According to HSE06-D3(BJ)//r2SCAN+rVV10, the etch step (*O)3Ge(OH) + HCl(g) → (*O)3GeCl + H2O(g) (HCl replacing OH; Ge in place of the reacting Si atom) on α-cristobalite SiO2(101) with 4.9 single silanols per nm² (1.63 nm² cell) has a calculated energy gap Eg of the thin slab with its surface states prior to the reaction of 7.52 eV, a highest occupied level of the slab relative to the vacuum level before reaction of -9.22 eV, a lowest unoccupied level of the slab relative to the vacuum level before reaction of -1.70 eV, a calculated band gap Eg of the thin slab after reaction (surface states included, any gas-phase product removed) of 7.34 eV, a slab HOMO energy vs. vacuum after reaction, with any gas-phase product removed of -8.98 eV and an E_LUMO − E_vac of the slab (after the step, any gaseous product desorbed) of -1.64 eV.

At the HSE06-D3(BJ)//r2SCAN+rVV10 level, the reaction GeCl2(g) + H* → GeHCl2* (insertion in a surface bond) at a surface Si atom on H-covered Si(001)-2×1 (2.36 nm² cell) (remark: its k-points omit Γ, so the gap may be too wide) shows a calculated initial band gap Eg of the thin slab with its surface states of 2.41 eV, a highest occupied level of the slab relative to the vacuum level before the reaction of -5.62 eV, a slab LUMO energy relative to vacuum before the reaction step of -3.21 eV, a calculated gap between the highest occupied and lowest unoccupied levels of the thin slab at the transition state (surface states included) of 2.02 eV and a calculated final-state thin-slab band gap (products adsorbed, surface states included) of 2.41 eV.